PBEsol run on Ni2PtCo3 [No. 141] finished: unit cell dimension a = 3.585 Å, lattice parameter c = 21.02 Å, density = 12.03 g/cc, mean nearest-neighbor separation = 2.469 Å, smallest first-neighbour distance of platinum = 2.535 Å, longest Pt–neighbour distance in the first coordination sphere = 2.543 Å
r2SCAN+rVV10 run on Ge7SiC8 [No. 160], pressure: 0.5 GPa finished: unit cell dimension a = 2.974 Å, lattice parameter c = 76.68 Å, density = 5.365 g/cc, mean nearest-neighbor separation = 1.911 Å, smallest first-neighbour distance of germanium = 1.880 Å, longest Ge–neighbour distance in the first coordination sphere = 2.974 Å
PBEsol run on NiBa3O4 [No. 167], (0001) biaxial strain, ε = +1% finished: unit cell dimension a = 7.816 Å, lattice parameter c = 16.34 Å, density = 6.161 g/cc, mean nearest-neighbor separation = 2.268 Å, smallest first-neighbour distance of oxygen = 1.817 Å, longest O–neighbour distance in the first coordination sphere = 2.719 Å
r²SCAN run on Cr3V3Ge2 [No. 155] finished: unit cell dimension a = 6.545 Å, lattice parameter c = 8.032 Å, density = 7.591 g/cc, mean nearest-neighbor separation = 2.382 Å, smallest first-neighbour distance of chromium = 2.316 Å, longest Cr–neighbour distance in the first coordination sphere = 2.838 Å
HSE06 run on KRb2As [No. 194], (0001) biaxial strain, ε = +1% finished: unit cell dimension a = 5.965 Å, lattice parameter c = 10.85 Å, density = 2.831 g/cc, mean nearest-neighbor separation = 3.520 Å, smallest first-neighbour distance of rubidium = 3.596 Å, longest Rb–neighbour distance in the first coordination sphere = 3.899 Å
r²SCAN run on MoCoGe [Pnma], at 6 GPa finished: unit cell dimension a = 6.053 Å, length of lattice vector b = 3.679 Å, lattice parameter c = 6.942 Å, density = 9.775 g/cc, mean nearest-neighbor separation = 2.375 Å, smallest separation between any molybdenum atom and another atom = 2.548 Å
r²SCAN run on Sn2Rh [No. 225] finished: unit cell dimension a = 6.352 Å, density = 8.821 g/cc, mean nearest-neighbor separation = 2.750 Å; vs measured: Sn2Rh (CoGe2 type): density = 9.39 g/cm³ (low-temperature form)
r2SCAN+D3(BJ) run on SnAg2Cl6 [No. 148] finished: unit cell dimension a = 6.645 Å, lattice parameter c = 16.95 Å, density = 4.206 g/cc, mean nearest-neighbor separation = 2.498 Å, smallest first-neighbour distance of chlorine = 2.456 Å, longest Cl–neighbour distance in the first coordination sphere = 2.906 Å